Task: estimate the DFT (r2SCAN) result for Cu<sub>2</sub>HfTeSeS (No. 12).
Answer: formation energy per atom -0.82 eV per atom